Computed values

Formula & Symmetry & Case & Method & Remark & Result \\
\hline
Si$_{2}$Cl$_{6}$ on the monoclinic HfO$_{2}$(-111) facet, hydroxylated with 2.3 terminal and 2.3 bridging OH per nm² and carrying 2.3 H$_{2}$O per nm² & - & coverage 0.76 per nm², reacted: split into Si2Cl4 (on O) and 2 × Cl (on Hf), 2 Si-Cl bonds opened & rev-vdW-DF2//r²SCAN+rVV10 & not checked against measurements; other products may be lower & adsorption energy of the reacted state relative to the gas-phase molecule (negative if exothermic) -2.14 eV \\
amorphous In-Zn oxide (In:Zn = 1:2) & - & O atom (bonded to 4 Zn at 1.91 to 2.07 Å), defect-free, quenched sample 6 & HSE06 on r²SCAN geometries & such values missed their lab check; a learned potential made the glass & ¹⁷O quadrupole coupling C_Q (eQV_zz/h) 2.12 MHz \\
Mg3CdTe4 & P-43m & Sb on Cd's site, an ordered alloy & HSE06 & spin-orbit coupling matters here, and is left out; a charge may not be stable; the host's gap may be too narrow & (+/2+) charge transition level above the VBM 0.22 eV; (+/2+) charge transition level below the CBM 2.54 eV \\
NiAl/Ga$_{0.67}$Sc$_{0.33}$N/NiAl stack in short circuit ((0001)-oriented wurtzite film, Ni-terminated (001) electrodes) & - & 8 cation planes thick, ordered alloy with zigzag chains of the rarer cation, CsCl-type NiAl strained to fit the film, abrupt single-domain model, planes counted from the interface that the polarization points away from & r²SCAN+rVV10 & not checked against measurements & cation–anion polar displacement along the film normal in cation plane 1 0.56 angstrom; cation–anion polar displacement along the film normal in cation plane 2 0.57 angstrom; cation–anion polar displacement along the film normal in cation plane 3 0.57 angstrom; cation–anion polar displacement along the film normal in cation plane 4 0.57 angstrom; cation–anion polar displacement along the film normal in cation plane 5 0.57 angstrom; cation–anion polar displacement along the film normal in cation plane 6 0.57 angstrom \\
a-GaZnO (Ga:Zn = 1:5) & - & Ga atom (bonded to 4 O; 3.94 Å from the defect) at an O vacancy holding two H (charge +2; as one H on metal and a hydroxyl; the missing O was bonded to 2 Ga and 1 Zn; nearest metals Ga at 1.7 Å, Zn at 2.0 Å, Ga at 2.9 Å, Zn at 3.0 Å and Ga at 3.3 Å) & LAK on r²SCAN geometries & such values missed their lab check; a learned potential made the glass & nuclear quadrupole coupling constant C_Q of ⁷¹Ga -11.9 MHz \\
interstitial O near the interface of SiO2 on 4H-SiC(1-100) & - & 5.5 Å into the 4H-SiC from interface 2, bonded to 1 C + 1 Si at charge 0, bonded to 4 Si at charge -2 & HSE06 & one site in one model; one charge is only metastable; this method missed its lab check & vertical transition level for charge -1 to 0 above the VBM of 4H-SiC 3.08 eV; Franck-Condon shift in the final state of the -1 → 0 charge transition 0.40 eV; ΔQ (0/-1) 0.9 amu^½ Å \\
iron (Fe) & Im-3m & in tension along [110], other stresses relaxed & PBEsol & past the first instability in PBEsol & volume change at 15% tensile strain 9.2 %; volume change at 17.5% tensile strain 11.1 %; volume change at 20% tensile strain 13.2 %; volume change at 22.5% tensile strain 15.0 %; volume change at 25% tensile strain 16.8 %; volume change at 27.5% tensile strain 18.9 % \\
bare Si0.5Ge0.5(100), with buckled dimers (p(2×2)) & - & C atom (bonded to 3 H and N; one of 8 alike) of intact adsorbed Hf(NMe2)4, coverage 0.82 per nm² & r²SCAN ΔSCF on r²SCAN+rVV10 geometries & not checked against measurements; one random arrangement of the alloy; a bond of the surface opens & carbon 1s core-electron binding-energy shift relative to C bonded to 3 H and N in gaseous Hf(NMe2)4, averaged over 8 such atoms -0.02 eV; initial-state contribution to the C 1s core-level binding-energy shift relative to C bonded to 3 H and N in gaseous Hf(NMe2)4, averaged over 8 such atoms 1.34 eV; screening (final-state) component of the C 1s XPS shift relative to the 8-atom average for C bonded to 3 H and N in free Hf[N(CH3)2]4 molecules -1.36 eV \\
gaseous Zr(NCO)(NMe2)3 & - & name: tris(dimethylamido)(isocyanato)zirconium & binary-encounter-Bethe (BEB) theory on G0W0 levels//ωB97X-D3(BJ) & not checked against measurements & total ionisation cross section σ$_{ion}$ for 70 eV electrons 35.4 Å²; total ionisation cross section σ$_{ion}$ for 100 eV electrons 34.7 Å²; total ionisation cross section σ$_{ion}$ for 200 eV electrons 27.8 Å²; total ionisation cross section σ$_{ion}$ for 500 eV electrons 16.4 Å²; total ionisation cross section σ$_{ion}$ for 1000 eV electrons 9.97 Å² \\
loss of H from Rh(acac)(CO)$_{2}$* to give Rh(CH$_{3}$C(O)CHC(CH$_{2}$)O)(CO)$_{2}$* and H* on Rh(211) precovered by Si at 4.5 per nm² & - & 1.78 nm² cell, acac: acetylacetonate & harmonic transition-state theory on RPBE//rev-vdW-DF2 & may be too fast, as any rise to the separated fragments isn't counted & log10(k$_{f}$/s⁻¹) at 200 °C 5.5; log10(k$_{f}$/s⁻¹) at 300 °C 6.8; log10(k$_{f}$/s⁻¹) at 400 °C 7.7; log10 of the reaction probability per gas-surface collision at 300 °C -6.4 \\
SiH$_{3}$ adsorbed on Si-terminated IrSi(011) (axes b < a < c) with 8.9 Cl per nm² adsorbed beforehand & - & 1.57 nm² cell & optB88-vdW//rev-vdW-DF2 & the same calculation in rev-vdW-DF2 missed its lab check on clean surfaces & formation energy w.r.t. SiH$_{4}$(g) + H$_{2}$(g) -0.96 eV \\
amorphous In-Ga-Zn oxide (In:Ga:Zn = 1:4:1) & - & O atom (bonded to 1 In, 2 Ga and 1 Zn; 3.32 Å from the defect) at an O vacancy holding one H (charge -1; as H on metal; the missing O was bonded to 1 In and 2 Ga; nearest metals In at 1.7 Å, Ga at 1.9 Å, Ga at 1.9 Å, Ga at 3.2 Å and Ga at 3.6 Å) & LAK on r²SCAN geometries & such values missed their lab check; a learned potential made the glass; metals trap two of the electrons, and in HSE06 such forms are almost never as stable as charge +1 & ¹⁷O quadrupole coupling C_Q (eQV_zz/h) -3.18 MHz \\
monoclinic zirconia & - & nickel-for-zirconium substitution (NiZr), net spin 2 μB at charge +2 and 1 μB at charge +1, in a metastable form at charge +1 & HSE06 & the same atoms are lower as another defect; such values missed their lab check & Franck–Condon energy E$_{FC}$ in final charge state +2, from the ground-state geometry of initial charge state +1 0.87 eV; Huang-Rhys parameter for charge state +2, from the relaxed geometry of charge state +1 22; 1D effective phonon energy ħΩ, charge +2, +2/+1 CCD 31 meV; Franck–Condon energy E$_{FC}$ in final charge state +1, from the ground-state geometry of initial charge state +2 0.96 eV; Huang-Rhys parameter for charge state +1, from the relaxed geometry of charge state +2 23; 1D effective phonon energy ħΩ, charge +1, +2/+1 CCD 35 meV \\
a-InGaO (In:Ga = 1:2) & - & O atom (bonded to 1 In and 2 Ga at 1.85 to 2.30 Å), defect-free, quenched sample 3 & HSE06 on r²SCAN geometries & such values missed their lab check; a learned potential made the glass & ¹⁷O quadrupole coupling C_Q (eQV_zz/h) 6.41 MHz \\
silicon-I & - & platinum–antimony complex (PtSi–SbSi), charge 0, spin 1/2, about Cs symmetry, nucleus: Si with 4 Si at 2.35 to 2.36 Å, 5.91 Å from the atom with the most spin, mean of 2 alike & HSE06 & - & N↑ − N↓ in the atom's Voronoi cell 0.029 electrons; s contribution to the site's PAW-sphere spin magnetisation 0.003 electrons; atomic p spin population ρ$_{p}$ (PAW sphere) 0.011 electrons; atomic d spin population ρ$_{d}$ (PAW sphere) 0.001 electrons \\
reactant-side complex (gas-phase protolysis, PtClF(CO)$_{2}$ + HF → PtF$_{2}$(CO)$_{2}$ + HCl) & - & singlet & ωB97X-D3(BJ) & - & entropy minus the summed entropies of the isolated reactants, all at 1 bar and 298 K -123.3 J/(mol K); total Hirshfeld charge of the reactant 1 fragment 0.13 e \\